DFT results

compound & space group & case & method & remark & result \\
\hline
AuInSn & Ima2 & - & PBEsol & - & min. optical phonon freq. at Γ (imag. as negative) 20.22 1/cm \\
ZnPdAu$_{6}$ & I4/mmm, no. 139 & - & HSEsol & - & calculated band gap E$_{g}$ 0.00 eV \\
PdPt$_{7}$Ge$_{2}$ & Cm, no. 8 & - & PBEsol & without LO-TO splitting & highest Γ-point phonon frequency 266 1/cm \\
AgTi$_{4}$ & I4/mmm, no. 139 & - & PBEsol & - & min. optical phonon freq. at Γ (imag. as negative) 97.56 1/cm \\
CoN & F-43m, no. 216 & -4.5% uniaxial strain along [110] & HSE06 & - & density of electronic states g(E) within roughly 0.2 eV on either side of the Fermi level 0.537 states/eV per atom; mean magnitude of the group velocity on the Fermi surface 5.952 10⁵ m/s; E$_{strained}$ − E$_{unstrained}$ 1.327 meV per atom; axial stress under uniaxial loading (tensile positive) -3.381 GPa \\
ZnCAs$_{2}$ & R-3m, no. 166 & - & r2SCAN & - & density of electronic states g(E) within roughly 0.2 eV on either side of the Fermi level 0.404 states/eV per atom; mean magnitude of the group velocity on the Fermi surface 7.135 10⁵ m/s \\
Ti$_{2}$InC MAX phase & - & -2.25% uniaxial strain along [0001] & r2SCAN & - & density of electronic states g(E) within roughly 0.2 eV on either side of the Fermi level 0.290 states/eV per atom; E$_{strained}$ − E$_{unstrained}$ 6.182 meV per atom; axial stress under uniaxial loading (tensile positive) -5.896 GPa \\
B4As3P & P-43m & - & GFN1-xTB (tight binding) & - & bulk modulus B 156 GPa \\
NbSn$_{2}$PtSe$_{8}$ & P2/m, no. 10 & on the lattice of NbSn2PtS8 & rVV10 & without LO-TO splitting & highest Γ-point phonon frequency 231 1/cm \\
Mo$_{2}$NiGa & F-43m, no. 216 & on the lattice of Fe2NiGa & PBEsol+DMFT & - & calculated band gap E$_{g}$ 0.00 eV \\
Ba$_{4}$Pt$_{2}$ZnCuSb$_{4}$ & Imm2, no. 44 & - & r2SCAN & - & avg. distance from Zn to its 3 NNs 2.700 Å \\
Mg$_{2}$CdSc$_{6}$In$_{3}$ & C2/m, no. 12 & +2.4% biaxial strain in the (100) plane & r2SCAN & doubtful: two programs disagree under PBEsol & minimum first-shell coordination distance d$_{min}$ of Cd 3.096 Å \\
GeSiC & P3m1, no. 156 & -3% uniaxial strain along [0001], other dimensions held & mBEEF & - & density of electronic states g(E) within roughly 0.2 eV on either side of the Fermi level 0.164 states/eV per atom \\
NiAu & P4/nmm & at 4 GPa & r2SCAN & - & magnetic moment per atom 0.31 Bohr magnetons per atom \\
Cs$_{2}$MgI$_{4}$ & I4/mmm, no. 139 & - & PBEsol+D3(BJ) & - & E$_{f}$ -1.88 eV per atom \\
Ti$_{5}$MoAl$_{2}$C$_{4}$ & P-3m1, no. 164 & - & MACE-MPA-0 (machine-learned potential) & - & elastic stiffness coefficient c$_{44}$ 96.54 GPa; VRH Poisson's ratio 0.218; polycrystalline P-wave velocity 7.743 km/s; aggregate shear-wave velocity V$_{S}$ 4.648 km/s; θ$_{D}$ from the mean sound velocity 656.1 K \\
InGaS3 & Cmc21 & -1.5% biaxial strain in the (010) plane & PET-OMat-S+D3(BJ) (machine-learned potential) & - & min. optical phonon freq. at Γ (imag. as negative) 38.81 1/cm \\
In$_{5}$PBi$_{2}$Sb$_{2}$ & R3m, no. 160 & - & MACE-MPA-0 (machine-learned potential) & - & bulk modulus B 40 GPa \\
SrMgMnPt2 & I-4m2 & - & r2SCAN+rVV10 & not the ground state & density of electronic states g(E) within roughly 0.2 eV on either side of the Fermi level 0.358 states/eV per atom; spin polarisation in the vicinity of the Fermi level -22.02 %; max. atomic spin moment m$_{s}$ 4.131 μB \\
Ba$_{3}$SrO$_{3}$ & R3m, no. 160 & - & MACE-MPA-0+D3(BJ) (machine-learned potential) & - & E$_{f}$ -2.23 eV per atom \\
ordered Hf$_{0.5}$Zr$_{0.5}$PtGa$_{2}$ & Amm2, no. 38 & - & MACE-MPA-0 (machine-learned potential) & without LO-TO splitting & highest Γ-point phonon frequency 228 1/cm \\
ordered Sc$_{0.5}$In$_{0.25}$Al$_{0.25}$N & Cmmm, no. 65 & - & LDA & - & volume 10.6 Å³/atom \\
Sb$_{2}$SnSe$_{5}$ & P1, no. 1 & -0.8% biaxial strain in the (001) plane & rVV10 & - & E$_{strained}$ − E$_{unstrained}$ 0.270 meV per atom; ⟨σ$_{∥}$⟩ (tension positive) -0.165 GPa \\
Pb7SSe5Te & R3m & - & PBEsol & - & min. optical phonon freq. at Γ (imag. as negative) 25.19 1/cm; lattice thermal conductivity at 300 K, averaged over x, y and z 1.391 W/mK; lattice thermal conductivity perpendicular to the c axis at 300 K 1.343 W/mK; κ$_{L}$,c(300 K) 1.486 W/mK; average lattice thermal conductivity of the isotopically pure crystal at 300 K 1.394 W/mK \\